- NbFeAgLiO<sub>5</sub> (space group Pca2<sub>1</sub>): DFT-HSE06 calculated direct band gap 2.90 eV
- Mn<sub>7</sub>B<sub>3</sub> (space group P6<sub>3</sub>mc): DFT-r2SCAN modulus of elasticity in shear 82 GPa, Young modulus 195 GPa
- CrTaN2 (space group R3m): DFT-r2SCAN enthalpy of formation -1.06 eV per atom
- BiPdCo<sub>2</sub> (space group Pmc2<sub>1</sub>): r2SCAN+rVV10 mean atomic volume 16.1 Å^3/atom
- Zn<sub>3</sub>Mn<sub>2</sub>V<sub>5</sub> (space group C2/m), spin-restricted: DFT-r2SCAN mean atomic volume 12.7 Å^3/atom
- Sn<sub>2</sub>C (space group P3m1): DFT-r2SCAN density 4.89 g/cm3, energy relative to competing phases 50 meV per atom, E<sub>coh</sub> per atom 4.66 eV per atom, total DOS at the Fermi energy 0.07 per eV per atom
- Sc<sub>2</sub>NiSe<sub>5</sub> (space group Cm): r2SCAN+rVV10 enthalpy of formation -1.30 eV per atom
- ordered Sc<sub>0.75</sub>Ga<sub>0.25</sub>N (space group Pmn2<sub>1</sub>): DFT-r2SCAN mean atomic volume 11.5 Å^3/atom